S2Sn (I-42d, no. 122) was studied in revTPSS (remark: doubtful: it relaxed to a cell whose proportions differ from the given one's by over 8%), where its hole mass (harmonic mean over directions) equals 0.700 m_e.

SeTeZn2 (P3m1, no. 156) was studied in DFT (PBE), where its hole mass (harmonic mean over directions) equals 0.195 m_e, its shear modulus (Hill average) equals 23.44 GPa, its Young's modulus (Hill average) equals 60.48 GPa, its elastic constant C11 equals 81.04 GPa and its elastic constant C12 equals 34.88 GPa.

BaSrHfTiO6 (F-43m) was studied in SCAN (remark: doubtful), where its hole mass (harmonic mean over directions) equals 1.216 m_e.

Sn2S3Se (Cm) (at 3 GPa) was studied in PBE+D3(BJ) (remark: doubtful), where its hole mass (harmonic mean over directions) equals 0.885 m_e.